Simulation summary

Formula	Space group	Case	Functional	Remark	Ionization energy [eV]
Cu2HgSiTeS3	Cm, No. 8	(1 1 -1) facet, terminated by half a layer of Hg over S, from the bulk band edges	HSE	-	5.29
rhombohedral BaTiO3	R3m, No. 160	(11-20) facet, terminated by half a layer of O over BaTiO, from the bulk band edges	HSE	-	6.94
Mg2CoH5	P4/nmm, No. 129	(2 0 1) facet, terminated by 2 H (out of CoH4) over half a layer of Mg2H2, CoH2 (out of CoH4) and 2 Mg, from the bulk band edges	r²SCAN	-	3.58
SrCaMo2O8	I-4m2, No. 119	(1 1 0) facet, terminated by 2 O over SrMo, from the bulk band edges	HSE	-	8.58
beta-BiTaO4	-	(0 0 1) facet, terminated by O over Bi, O, O, Ta and O, from the bulk band edges	HSE	-	6.79
BaNi2V2O8	R-3, No. 148	(01-15) facet, terminated by O over 2 O, from the bulk band edges	r2SCAN+U	-	7.37
Tb3GaO6	Cmc21, No. 36	(1 1 0) facet, terminated by O over Tb, from the bulk band edges	HSE	4f levels left out	6.19
Rb2CuBr3	Pnma, No. 62	(0 0 1) facet, terminated by Rb over Br, from the bulk band edges	r2SCAN+rVV10	-	3.09